Simulation summary

According to DFT-PBEsol, vanadium substituting for palladium in Pd₂Ti in #139 (1 in 18) has a substitution energy of 1.4 eV.

According to DFT (r2SCAN), Sn₆Ir₅Mn in #189 (close pair) has a shortest distance between the two Mn atoms of 2.776 Å.

According to r2SCAN+SOC, a neutral strontium vacancy defect in Y₂Mg₉Sr in #166 (48-atom cell, from the pure elements) (remark: doubtful: it includes the strain energy of another functional's geometry) has a defect formation energy of 2.3 eV.

At the vdW-DF3-opt2 level, P substituting for C in MgLa2CoC in P4/mmm (1 in 6) shows a density of states within about 0.4 eV of the Fermi level of 0.732 states/eV per atom.

At the MACE-MPA-0 (machine-learned potential) level, a neutral tellurium vacancy defect in Hg₂CdSeTe₂ in #119 (30-atom cell, from the pure elements) shows a defect formation energy of 1.7 eV.

According to DFT-PBEsol, Zn8AgSe9 in R3m (far pair) has an interaction energy of the pair (negative for attraction) of -0.105 eV.

At the PBEsol+DMFT level, PdFe₂Ti₃ in #123 shows a calculated band gap of 0.0 eV.

At the DFT (LDA) level, a neutral Te-on-Mn antisite in MnTe2 in Cmcm (24-atom cell) shows a density of states within about 0.4 eV of the Fermi level of 0.441 states/eV per atom, a spin polarisation near the Fermi level of 5.31 %, a net spin moment of the cell of 3.22 μB and a largest spin moment on one atom of 3.127 μB.

At the r2SCAN+D4 level, a neutral O interstitial in UB2 in P6/mmm (36-atom cell, U-rich) (remark: doubtful: it includes the strain energy of another functional's geometry) shows a defect formation energy of -0.5 eV.

According to DFT (r2SCAN), chlorine substituting for sulfur (site 2 of 2) in a sheet of CuNiS₄ (1 in 24) has a lattice constant a of 5.268 Å, a lattice constant b of 10.48 Å, a height between the outermost atoms of 2.522 Å, a mean distance from the doped site to its 3 nearest neighbours of 2.517 Å and a change in area per atom of -0.327 %.

According to DFT (r2SCAN), SnInPd₃(100) surface in #12 (14.6 Å film) has a surface energy of 0.9 J/m².

According to DFT-PBEsol, Ni₅Pd₂Pt₂(100) surface in #12 (20.8 Å film) has a net moment of 0.6 μB per atom.